Calculated properties

1. ZrO2:(Ge,Sn) in the polar Pca2₁ phase, on 6.25% and 6.25% of cation sites respectively, stress-free, one quasi-random Zr28Ge2Sn2O64 cell, single domain, axis 1 the long one and 3 along the polarization as counted from fluorite: LDA (remark: not checked against measurements) elastic constant C11 313 GPa, elastic constant C22 376 GPa, elastic constant C33 378 GPa, elastic constant C23 133 GPa, elastic constant C13 103 GPa, elastic constant C12 129 GPa
2. Al-doped polar orthorhombic Hf0.75Zr0.25O2 (Pca2₁) with Al on 6.25% of cation sites and charge-compensating vacancies on 1.56% of O sites, stress-free, one quasi-random Hf23Zr7Al2O63 cell, single domain, axis 1 the long one and 3 along the polarization as counted from fluorite: GGA-PBEsol (remark: not checked against measurements) elastic constant C11 321 GPa, elastic constant C22 376 GPa, elastic constant C33 383 GPa, elastic constant C23 128 GPa, elastic constant C13 97 GPa, elastic constant C12 127 GPa